Calculated properties

DFT (LDA) predicts that the point defect Cu_Ru in hexagonal BP2Ru3Sc3 in P-62m, No. 189 (16.7% Cu doping) has a density of states within about 0.4 eV of the Fermi level of 0.375 states/eV per atom.

DFT-r2SCAN gives Ag substituting for In in AuCu4In in F-43m (1 in 4) a density of states within about 0.4 eV of the Fermi level of 0.317 states/eV per atom.

DFT-HSE06 predicts that the point defect Pd_Ga (q = 0) in trigonal AgGa2Pd2Sc in P-3m1, No. 164 (cell size N_atoms = 36) has a density of states within about 0.4 eV of the Fermi level of 0.331 states/eV per atom.

DFT-HSE06 gives the point defect V_Sb (q = 0) (next to 10 Ti) in monoclinic Sb5Ti10Zn in C2, No. 5 (cell size N_atoms = 32) (remark: doubtful: the average over energy may be far from the value at the Fermi level itself, and can even change the other way) a density of states within about 0.4 eV of the Fermi level of 0.570 states/eV per atom.

r2SCAN+D4+SOC predicts that orthorhombic Bi3La7N2 in Cmmm, No. 65 has a density of states within about 0.4 eV of the Fermi level of 0.771 states/eV per atom.

DFT-HSE06 gives orthorhombic LiRh8Sn15 in Imm2, No. 44 a density of states within about 0.4 eV of the Fermi level of 0.329 states/eV per atom.

DFT-PBEsol predicts that RbWBr6 in R-3m (remark: doubtful: a missing or small moment may come from starting with too little spin, or none) has a density of states within about 0.4 eV of the Fermi level of 0.822 states/eV per atom.

DFT-PBEsol gives Sn3Si5C6Ge2 in P1 a density of states within about 0.4 eV of the Fermi level of 0.151 states/eV per atom.

TASK predicts that the point defect Hf_Zr (site 3 of 3) in trigonal CNNbZr in P3m1, No. 156 (8.33% Hf doping) has a density of states within about 0.4 eV of the Fermi level of 0.238 states/eV per atom.

rVV10 predicts that the point defect P_Te (5-fold site) in monoclinic CoTaTe2 in P2_1/c, No. 14 (1 in every 16 substituted) has a density of states within about 0.4 eV of the Fermi level of 0.771 states/eV per atom.

DFT-r2SCAN gives orthorhombic Bi4SbSc5 in Immm, No. 71 a density of states within about 0.4 eV of the Fermi level of 0.179 states/eV per atom.

OFR2 predicts that tetragonal Pt5ScSi in P4/mmm, No. 123 has a density of states within about 0.4 eV of the Fermi level of 0.359 states/eV per atom.

DFT-PBEsol gives the point defect V_Ge (q = 0) in monoclinic ordered InSn0.5Ge0.5Te2 in P2/m, No. 10 (cell size N_atoms = 32) a density of states within about 0.4 eV of the Fermi level of 0.408 states/eV per atom.

DFT (LDA) gives PtCu2Al2 in P3m1 a density of states within about 0.4 eV of the Fermi level of 0.339 states/eV per atom.

HSE12s predicts that the point defect N_B (next to 5 B and 1 C) in rhombohedral B13C2 (1 in every 52 substituted) has a density of states within about 0.4 eV of the Fermi level of 0.136 states/eV per atom.

r2SCAN+rVV10 predicts that V in Im-3m has a density of states within about 0.4 eV of the Fermi level of 1.595 states/eV per atom.